Task: estimate the PET-OMAD-S (machine-learned potential) result for Li2Pb2S3 in C2/m.
Answer: modulus of rigidity (Hill average) 17.18 GPa, Young's modulus E in the Hill approximation 42.66 GPa, Poisson's ratio (Hill) 0.241, longitudinal sound speed in the polycrystalline material 3.010 km s⁻¹, speed of sound (shear waves, polycrystal) 1.757 km s⁻¹ and Debye characteristic temperature from elastic data 206.0 K

Q: What does PBEsol give for rhombohedral In₂Ga₃Al₂As₇ in No. 160?
A: The modulus of rigidity (Hill average) is 35.16 GPa, the Young's modulus E in the Hill approximation is 89.33 GPa, the C11 is 117.3 GPa, the C12 is 41.10 GPa, the C13 is 34.25 GPa and the C33 is 129.4 GPa.

Task: estimate the PET-MAD-S 1.6 (machine-learned potential) result for trigonal FrAu₃S₂ in No. 164.
Answer: modulus of rigidity (Hill average) 5.44 GPa, Young's modulus E in the Hill approximation 13.96 GPa, C11 23.60 GPa, C12 10.87 GPa, C13 7.11 GPa and C33 10.42 GPa

Task: estimate the SevenNet-l3i5 (machine-learned potential) result for tetragonal Sr₂Mn₂OS₂F₂ in No. 139.
Answer: modulus of rigidity (Hill average) 25.57 GPa, Young's modulus E in the Hill approximation 66.24 GPa, Poisson's ratio (Hill) 0.295, longitudinal sound speed in the polycrystalline material 4.585 km s⁻¹, speed of sound (shear waves, polycrystal) 2.470 km s⁻¹ and Debye characteristic temperature from elastic data 314.7 K

Task: estimate the PET-OMAD-S (machine-learned potential) result for rhombohedral Ta₂NbWSe₆ in No. 146 (remark: doubtful: the cell is unstable against strain in DFT).
Answer: modulus of rigidity (Hill average) 61.15 GPa, Young's modulus E in the Hill approximation 157.1 GPa, C11 158.5 GPa, C12 80.57 GPa, C13 103.9 GPa and C33 233.4 GPa

Task: estimate the rVV10 result for triclinic BeZnI₃Br in No. 1.
Answer: modulus of rigidity (Hill average) 5.24 GPa, Young's modulus E in the Hill approximation 13.66 GPa, highest Gamma-point phonon wavenumber of the calculated cell 433.9 cm^-1, mixing enthalpy with respect to I222 BeZnI₄ and I222 BeZnBr₄ 4.142 meV/atom and Poisson's ratio (Hill) 0.304

Task: estimate the GAM result for tetragonal CsRb₄AgO₂Te in No. 123.
Answer: modulus of rigidity (Hill average) 5.34 GPa, Young's modulus E in the Hill approximation 14.58 GPa, C11 30.71 GPa, C12 8.83 GPa, C13 11.78 GPa and C33 35.23 GPa

Q: What does PET-OMat-S (machine-learned potential) give for rhombohedral Ti₃N₄ in No. 166?
A: The modulus of rigidity (Hill average) is 71.91 GPa, the Young's modulus E in the Hill approximation is 194.0 GPa, the C11 is 397.6 GPa, the C12 is 177.1 GPa, the C13 is 144.6 GPa and the C33 is 257.5 GPa.

Q: What does PET-OMAD-S (machine-learned potential) give for trigonal Cd₂Zn₂STe₃ in No. 156?
A: The modulus of rigidity (Hill average) is 16.36 GPa, the Young's modulus E in the Hill approximation is 43.88 GPa, the C11 is 62.78 GPa, the C12 is 36.22 GPa, the C13 is 32.06 GPa and the C33 is 92.37 GPa.

Q: What does PBEsol give for Al4NAs2Sb in I-4?
A: The modulus of rigidity (Hill average) is 41.56 GPa, the Young's modulus E in the Hill approximation is 107.1 GPa, the C11 is 124.6 GPa, the C12 is 64.16 GPa, the C13 is 66.60 GPa and the C33 is 114.2 GPa.

Q: What does PET-MAD-S 1.6 (machine-learned potential) give for monoclinic AgInZrSe₃ in No. 11?
A: The modulus of rigidity (Hill average) is 13.47 GPa, the Young's modulus E in the Hill approximation is 35.43 GPa, the highest Gamma-point phonon wavenumber of the calculated cell is 230.5 cm^-1, the Poisson's ratio (Hill) is 0.315, the longitudinal sound speed in the polycrystalline material is 2.885 km s⁻¹ and the speed of sound (shear waves, polycrystal) is 1.500 km s⁻¹.

Q: What does SevenNet-l3i5+D3(BJ) (machine-learned potential) give for BiSbAlS4I in Cm?
A: The modulus of rigidity (Hill average) is 16.89 GPa, the Young's modulus E in the Hill approximation is 42.52 GPa and the Poisson's ratio (Hill) is 0.258.

Q: What does PBEsol give for Cu4Zn2Sn2SeS7 in Pm?
A: The modulus of rigidity (Hill average) is 30.06 GPa, the Young's modulus E in the Hill approximation is 79.80 GPa, the highest Gamma-point phonon wavenumber of the calculated cell is 344.0 cm^-1, the mixing enthalpy with respect to Pmn21 Cu₂ZnSnS₄ and Pmn21 Cu₂ZnSnSe₄ is 2.820 meV/atom, the Poisson's ratio (Hill) is 0.327 and the longitudinal sound speed in the polycrystalline material is 4.911 km s⁻¹.

Task: estimate the HSE06 result for rhombohedral KCO₃ in No. 167.
Answer: modulus of rigidity (Hill average) 5.13 GPa, Young's modulus E in the Hill approximation 13.94 GPa, C11 28.15 GPa, C12 13.01 GPa, C13 13.59 GPa and C33 17.52 GPa

Task: estimate the EAM (force field) result for tetragonal AlNi₃Pt₄ in No. 139.
Answer: modulus of rigidity (Hill average) 57.02 GPa, Young's modulus E in the Hill approximation 156.5 GPa, highest Gamma-point phonon wavenumber of the calculated cell 324.8 cm^-1, Poisson's ratio (Hill) 0.372, longitudinal sound speed in the polycrystalline material 4.267 km s⁻¹ and speed of sound (shear waves, polycrystal) 1.925 km s⁻¹

Q: What does PET-OMat-S (machine-learned potential) give for tetragonal TaNb₇Pt₄ in No. 107?
A: The modulus of rigidity (Hill average) is 51.81 GPa, the Young's modulus E in the Hill approximation is 142.7 GPa, the highest Gamma-point phonon wavenumber of the calculated cell is 224.2 cm^-1, the mixing enthalpy with respect to P4/nmm Nb₂Pt and P4/nmm Ta₂Pt is 5.962 meV/atom, the Poisson's ratio (Hill) is 0.377 and the longitudinal sound speed in the polycrystalline material is 4.546 km s⁻¹.

Q: What does SevenNet-0+D3(BJ) (machine-learned potential) give for monoclinic Ca₂ZnH₃O₃F₃ in No. 8?
A: The modulus of rigidity (Hill average) is 11.34 GPa, the Young's modulus E in the Hill approximation is 30.65 GPa, the highest Gamma-point phonon wavenumber of the calculated cell is 3214 cm^-1, the Poisson's ratio (Hill) is 0.351, the longitudinal sound speed in the polycrystalline material is 4.289 km s⁻¹ and the speed of sound (shear waves, polycrystal) is 2.055 km s⁻¹.

Q: What does PET-OMAD-S (machine-learned potential) give for tetragonal Zr₆AlSn in No. 123?
A: The modulus of rigidity (Hill average) is 38.05 GPa, the Young's modulus E in the Hill approximation is 100.7 GPa, the C11 is 120.7 GPa, the C12 is 81.00 GPa, the C13 is 82.07 GPa and the C33 is 121.0 GPa.

Task: estimate the EAM (force field) result for orthorhombic Zr₂Pt in No. 71.
Answer: modulus of rigidity (Hill average) 27.04 GPa, Young's modulus E in the Hill approximation 75.70 GPa, highest Gamma-point phonon wavenumber of the calculated cell 188.7 cm^-1, Poisson's ratio (Hill) 0.400, longitudinal sound speed in the polycrystalline material 4.031 km s⁻¹ and speed of sound (shear waves, polycrystal) 1.647 km s⁻¹

Q: What does MACE-MPA-0 (machine-learned potential) give for tetragonal La₂CuGaSb in No. 123?
A: The modulus of rigidity (Hill average) is 13.07 GPa, the Young's modulus E in the Hill approximation is 35.92 GPa, the C11 is 66.07 GPa, the C12 is 34.26 GPa, the C13 is 26.59 GPa and the C33 is 134.6 GPa.

Q: What does PET-OMat-S (machine-learned potential) give for tetragonal LaYPt₂B₂N₂ in No. 99?
A: The modulus of rigidity (Hill average) is 80.38 GPa, the Young's modulus E in the Hill approximation is 209.1 GPa, the C11 is 236.2 GPa, the C12 is 160.5 GPa, the C13 is 107.8 GPa and the C33 is 354.3 GPa.

Task: estimate the MACE-MPA-0 (machine-learned potential) result for cubic CuInGa₄O₈ in No. 216.
Answer: modulus of rigidity (Hill average) 56.89 GPa, Young's modulus E in the Hill approximation 151.5 GPa, C11 196.5 GPa, C12 126.1 GPa, C44 78.48 GPa and highest Gamma-point phonon wavenumber of the calculated cell 648.0 cm^-1

Q: What does PET-MAD-S 1.6 (machine-learned potential) give for NbVN2 in Pmm2 (1 + 1 superlattice)?
A: The modulus of rigidity (Hill average) is 224.7 GPa, the Young's modulus E in the Hill approximation is 529.0 GPa, the Poisson's ratio (Hill) is 0.177, the longitudinal sound speed in the polycrystalline material is 8.858 km s⁻¹, the speed of sound (shear waves, polycrystal) is 5.548 km s⁻¹ and the Debye characteristic temperature from elastic data is 850.8 K.

Q: What does PET-OMat-S (machine-learned potential) give for cubic Ir₂Si in No. 225?
A: The modulus of rigidity (Hill average) is 38.96 GPa, the Young's modulus E in the Hill approximation is 111.2 GPa, the C11 is 409.1 GPa, the C12 is 175.5 GPa, the C44 is 14.59 GPa and the Poisson's ratio (Hill) is 0.427.

Task: estimate the PET-OMAD-S (machine-learned potential) result for tetragonal TiAl₄ in No. 139.
Answer: modulus of rigidity (Hill average) 37.93 GPa, Young's modulus E in the Hill approximation 98.90 GPa, C11 154.7 GPa, C12 47.39 GPa, C13 51.84 GPa and C33 144.2 GPa

Q: What does PET-OMat-S (machine-learned potential) give for Rb2KInI3Br in Pm?
A: The modulus of rigidity (Hill average) is 5.14 GPa, the Young's modulus E in the Hill approximation is 13.26 GPa, the highest Gamma-point phonon wavenumber of the calculated cell is 103.3 cm^-1, the mixing enthalpy with respect to P2/m Rb₂KInBr₄ and P2/m Rb₂KInI₄ is 3.103 meV/atom, the Poisson's ratio (Hill) is 0.289 and the longitudinal sound speed in the polycrystalline material is 2.230 km s⁻¹.

Q: What does MACE-MPA-0 (machine-learned potential) give for V10NiPt in P-1?
A: The modulus of rigidity (Hill average) is 59.84 GPa, the Young's modulus E in the Hill approximation is 163.7 GPa, the highest Gamma-point phonon wavenumber of the calculated cell is 279.2 cm^-1, the Poisson's ratio (Hill) is 0.367, the longitudinal sound speed in the polycrystalline material is 6.011 km s⁻¹ and the speed of sound (shear waves, polycrystal) is 2.751 km s⁻¹.

Task: estimate the PBEsol result for rhombohedral MgHfO₃ in No. 161.
Answer: modulus of rigidity (Hill average) 94.47 GPa, Young's modulus E in the Hill approximation 239.4 GPa, C11 308.6 GPa, C12 126.7 GPa and C13 103.2 GPa

Q: What does MACE-MPA-0 (machine-learned potential) give for tetragonal RuCu₈ in No. 139?
A: The modulus of rigidity (Hill average) is 52.37 GPa, the Young's modulus E in the Hill approximation is 140.2 GPa, the C11 is 233.8 GPa, the C12 is 77.51 GPa, the C13 is 129.0 GPa and the C33 is 166.7 GPa.

Task: estimate the PBEsol result for tetragonal CuAlBr₄ in No. 82.
Answer: modulus of rigidity (Hill average) 7.10 GPa, Young's modulus E in the Hill approximation 16.92 GPa, C11 14.92 GPa, C12 1.57 GPa and C13 9.10 GPa

Q: What does SevenNet-l3i5 (machine-learned potential) give for triclinic Ru₃As₂P₁₀ in No. 1?
A: The modulus of rigidity (Hill average) is 46.20 GPa, the Young's modulus E in the Hill approximation is 124.1 GPa, the highest Gamma-point phonon wavenumber of the calculated cell is 443.9 cm^-1, the mixing enthalpy with respect to P1̄ RuP₄ and P1̄ RuAs₄ is 24.71 meV/atom, the Poisson's ratio (Hill) is 0.343 and the longitudinal sound speed in the polycrystalline material is 6.122 km s⁻¹.

Q: What does rev-vdW-DF2 give for SrTl2O2 in R-3m?
A: The modulus of rigidity (Hill average) is 19.30 GPa, the Young's modulus E in the Hill approximation is 49.12 GPa, the C11 is 84.88 GPa, the C12 is 34.31 GPa and the C13 is 19.41 GPa.